Within RPBE, F at the asymmetric 52.2° grain boundary (3 -4 0)/(2 -11 10) (Σ75) in fcc Cu (minimum-energy arrangement found, solute density 2.09 atoms nm⁻²) (remark: not checked against measurements) is found to have a mean segregation energy per solute atom from the most favorable site in bulk Cu, negative if bound of -1.13 eV.